Computed values

Q: What does CCSD(T)//ωB97X-D3(BJ) give for the gas-phase dissociation PtMe3(OH) → PtMe3 + OH (remark: not checked against measurements)?
A: The BDE at 0 K is 3.20 eV.

Q: What does r²SCAN-D4//ωB97X-D3(BJ) give for the gas-phase dissociation MoEtCl3 → MoEtCl2 + Cl (remark: not checked against measurements)?
A: The BDE at 0 K is 3.96 eV.

Q: What does ωB97M-V//ωB97X-D3(BJ) give for the gas-phase dissociation InCl2(OMe) → InCl(OMe) + Cl (remark: not checked against measurements)?
A: The BDE at 0 K is 3.73 eV.

Task: estimate the PBE0-D3(BJ)//ωB97X-D3(BJ) result for the gas-phase dissociation GeH(vinyl) → Ge(vinyl) + H (remark: not checked against measurements).
Answer: BDE at 0 K 2.83 eV

Q: What does PBE0-D3(BJ)//ωB97X-D3(BJ) give for the gas-phase dissociation Ge(OH)(dmamp) → Ge(OH) + dmamp (dmamp: 1-dimethylamino-2-methyl-2-propoxo) (remark: not checked against measurements)?
A: The BDE at 0 K is 4.27 eV.

Q: What does PBE0-D3(BJ)//ωB97X-D3(BJ) give for the gas-phase dissociation InH3(NCMe) → InH2(NCMe) + H (NCMe: acetonitrile) (remark: not checked against measurements)?
A: The BDE at 0 K is 3.00 eV.

Q: What does B2GP-PLYP-D3(BJ)//ωB97X-D3(BJ) give for the gas-phase dissociation CdMe → Cd + CH3 (remark: not checked against measurements)?
A: The BDE at 0 K is 0.35 eV.

Q: What does r²SCAN-D4//ωB97X-D3(BJ) give for the gas-phase dissociation MeCpH → MeCp + H (parent molecule: 1-methylcyclopentadiene) (remark: not checked against measurements)?
A: The BDE at 0 K is 3.19 eV.

Task: estimate the r²SCAN-D4//ωB97X-D3(BJ) result for the unimolecular decomposition of CHClBrI(g) to CHBrI(g) and Cl(g) (remark: not checked against measurements).
Answer: BDE at 0 K 2.98 eV

Task: estimate the PBE0-D3(BJ)//ωB97X-D3(BJ) result for the gas-phase dissociation SnCl(NH2) → SnCl + NH2 (remark: not checked against measurements).
Answer: BDE at 0 K 3.17 eV

Q: What does B2GP-PLYP-D3(BJ)//ωB97X-D3(BJ) give for the gas-phase dissociation NbEtF4 → NbF4 + C2H5 (remark: not checked against measurements)?
A: The BDE at 0 K is 2.24 eV.

Task: estimate the CCSD(T)//ωB97X-D3(BJ) result for the gas-phase dissociation iPr-fmd → CH3CHNCHNCH(CH3)2 + CH3 (parent molecule: the neutral radical of the N,N'-diisopropylformamidinato ligand) (remark: not checked against measurements).
Answer: BDE at 0 K 1.05 eV

Q: What does ωB97M-V//ωB97X-D3(BJ) give for the unimolecular decomposition of GeH$_{2}$I$_{2}$(g) to GeHI$_{2}$(g) and H(g) (remark: not checked against measurements)?
A: The BDE at 0 K is 3.20 eV.

Task: estimate the ωB97M-V//ωB97X-D3(BJ) result for the gas-phase dissociation IrCp(CO)(NMe3) → Ir(CO)(NMe3) + Cp (remark: not checked against measurements).
Answer: BDE at 0 K 3.02 eV

Q: What does B2GP-PLYP-D3(BJ)//ωB97X-D3(BJ) give for the gas-phase dissociation Ga(OMe) → Ga + OCH3 (remark: not checked against measurements)?
A: The BDE at 0 K is 4.15 eV.

Q: What does r²SCAN-D4//ωB97X-D3(BJ) give for the gas-phase dissociation Cu(NMe2) → Cu + NMe2 (remark: not checked against measurements)?
A: The BDE at 0 K is 1.90 eV.